{"formula": "Ba2In5Sn12", "sg": "Fd-3m", "xc": "r2SCAN meta-GGA", "volume per atom [Å3/atom]": 37}
{"formula": "monoclinic Gd2MoO6", "xc": "r2SCAN meta-GGA", "remark": "the magnetic order is undecided", "largest atom-resolved magnetic moment [μB]": 6.85, "volume magnetization μ_0M [T]": 0.00, "min(E_non-FM) − E_FM [meV per magnetic atom]": -2}
{"formula": "Cs4Rb2O", "sg": "I4/mmm", "xc": "r2SCAN meta-GGA", "ΔH_f [eV per atom]": -0.5}
{"formula": "Ba2SnWO6", "sg": "R-3", "xc": "r2SCAN meta-GGA", "ΔH_f [eV per atom]": -2.5}
{"formula": "InZrS3", "sg": "P-31m", "xc": "r²SCAN+rVV10", "crystallographic density D_x [g/cm³]": 3.91, "signed distance to the hull of all other phases (positive above) [meV atom⁻¹]": 83, "cohesive energy E_c [eV per atom]": 4.85}
{"formula": "Mg3InAsSe3", "sg": "R3m", "xc": "TASK", "calculated TASK band gap indirectness (E_dir − E_g) [eV]": 0.00}
{"formula": "CuCdGe3As5", "sg": "Cc", "xc": "r²SCAN+rVV10", "ΔH_f [eV per atom]": -0.1}
{"formula": "Cs2Cl", "sg": "I4/mmm", "case": "spin-orbit: if heavy", "xc": "r2SCAN meta-GGA", "r2SCAN square-wire resistivity ρ (w = 8 nm, T = 300 K, any SOC correction included) [μΩ-cm]": 41.8}
{"formula": "ZrNbN", "sg": "P4/nmm", "case": "spin-orbit: if heavy", "xc": "r²SCAN with the coupling to phonons", "Sommerfeld constant from r2SCAN with any spin-orbit coupling correction included [mJ/(mol K²)]": 4.67}
{"formula": "Ti4Ge2N7", "sg": "R-3m", "case": "(0001) surface", "xc": "r²SCAN+rVV10", "surface energy per unit area [J/m2]": 0.2}
{"formula": "AcAlO3", "sg": "Pm-3m", "xc": "r2SCAN meta-GGA", "ΔH_f [eV per atom]": -3.6}
{"formula": "MgW2C3", "sg": "P63/mmc", "xc": "anisotropic Eliashberg theory in r²SCAN", "anisotropic Migdal–Eliashberg critical temperature T_c calculated with r²SCAN [K]": 15.8}
{"formula": "KBa2Ag3Te6", "sg": "Immm", "xc": "r²SCAN+rVV10", "ΔH_f [eV per atom]": -1.0}
{"formula": "Sc2O2Te", "sg": "P-3m1", "xc": "HSE06 hybrid DFT", "calculated band gap [eV]": 0.4}
{"formula": "Li5Mg2Bi2Sb", "sg": "R3m", "xc": "HSE06+D3", "magnetization M [μ_B/atom]": 0.0}
{"formula": "ZrSnO4", "sg": "Cmmm", "xc": "Boltzmann equation in the hybrid HSE06", "wave-like tunneling fraction of κ_L at 300 K from the Boltzmann transport equation with HSE06 [%]": 0.99, "ratio of largest to smallest principal lattice thermal conductivity at 300 K from the phonon Boltzmann equation at the HSE06 level": 1.62, "smallest eigenvalue of the HSE06 κ_l tensor at 300 K [W/(m·K)]": 24.8, "phonon ⟨Γ/ω⟩ at 300 K (HSE06, BTE) [%]": 1.26, "average lattice thermal conductivity at 300 K from the Boltzmann transport equation (HSE06) [W/(m·K)]": 30.45}
{"formula": "Ag2CdSiTe3S", "sg": "Cm", "xc": "r²SCAN+rVV10", "K_0 [GPa]": 47}
{"formula": "YTa6O12", "sg": "Imm2", "xc": "r2SCAN meta-GGA", "intermediate-to-maximum principal plasma frequency ratio": 0.75, "solar absorptance of a flat surface [%]": 71, "daylight transmittance at a film thickness of 200 nm [%]": 5, "Q_LSP (−ε′/ε″) at 555 nm": 0.00, "R at 555 nm [%]": 16, "reflectivity difference ΔR between polarisations at λ = 555 nm [points]": 13}
{"formula": "TlTaO2F2", "sg": "P21/c", "xc": "r2SCAN meta-GGA", "magnetization M [μ_B/atom]": 0.0}
{"formula": "MgAg6Cd", "sg": "Fm-3m", "case": "(331) face", "xc": "r2SCAN meta-GGA", "surface energy per unit area [J/m2]": 1.0}
{"formula": "KCaCdAlS4", "sg": "Pc", "case": "(010) face", "xc": "r2SCAN meta-GGA", "surface energy per unit area [J/m2]": 0.4}
{"formula": "CaTi3N4", "sg": "P6_3/mmc", "xc": "r2SCAN meta-GGA", "K_0 [GPa]": 239}
{"formula": "BiInS2", "sg": "P6_3/mcm", "xc": "r²SCAN+rVV10, with independent particles", "k_film(193 nm)": 1.80, "film refractive index at 193 nm": 1.93}
{"formula": "MgHf2N3", "sg": "Immm", "xc": "r²SCAN, from the optical spectrum", "Drude plasma frequency [eV]": 5.41}